Computed values

* Mg4PtAu3Sb4 (space group P-43m): PET-OMAD-S (machine-learned potential) polycrystalline transverse sound velocity 1.897 km s⁻¹, Debye temperature derived from elastic moduli 226.4 K
* TiPSe (space group Immm), on the lattice of ZrPSe: DFT (PBEsol) density of electronic states g(E) within roughly 0.2 eV on either side of the Fermi level 0.214 states/eV per atom
* AuReO4 (space group I-4): r2SCAN meta-GGA (remark: doubtful: it relaxed to a cell whose proportions differ from the given one's by over 8%) volume per atom 18.0 Å^3/atom
* MgRu2Al3 (space group P4/mmm): MACE-MPA-0 (machine-learned potential) lowest zone-centre optic mode frequency (negative when imaginary) 95.60 1/cm
* MgS2 (space group Pnnm): HSE06 hybrid DFT calculated energy band gap 3.13 eV
* Na7TaO6 (space group R3): r2SCAN+D3(BJ) relative permittivity ε_r (electronic contribution, averaged over directions) 3.040, mean long-wavelength refractive index 1.744, birefringence Δn (n_e − n_o) -0.023
* MgHg4O5 (space group I4/m): HSE06 hybrid DFT calculated energy band gap 0.00 eV
* YScV2O8 (space group I-4), +0.75% biaxial strain in the (001) plane: DD-r2SCANH calculated energy band gap 4.61 eV
* La2NiRhGe6 (space group Amm2): r2SCAN meta-GGA density of electronic states g(E) within roughly 0.4 eV on either side of the Fermi level 0.309 states/eV per atom, highest Gamma-point phonon wavenumber of the calculated cell 256.7 1/cm, excess enthalpy over a mechanical mixture of I4mm LaRhGe3 and I4mm LaNiGe3 -1.287 meV/atom
* Zr3Nb3Ir2 (space group R32): r2SCAN meta-GGA volume per atom 18.3 Å^3/atom
* Mn4CoPd (space group P4/mmm): DFT (PBEsol) (remark: doubtful) net magnetization 0.08 μB/atom
* GaAl3P2Bi2 (space group R3m), +1.5% biaxial strain in the (0001) plane, other dimensions held: DFT (PBEsol) lowest zone-centre optic mode frequency (negative when imaginary) 27.93 1/cm
* CuSi (space group Pm-3m): PET-OMAD-S (machine-learned potential) volume per atom 12.9 Å^3/atom
* GaAl2BP4 (space group P3m1), +1.5% biaxial strain in the (0001) plane: DD-r2SCANH calculated energy band gap 1.44 eV
* Hf2SnPtSe8 (space group P2/m), -2.4% uniaxial strain along [100]: rVV10 density of electronic states g(E) within roughly 0.4 eV on either side of the Fermi level 0.281 states/eV per atom, energy relative to the unstrained structure 3.131 meV/atom, uniaxial stress (tension positive) -1.603 GPa
* In3GaAsSb3 (space group R3m): r2SCAN meta-GGA volume per atom 31.9 Å^3/atom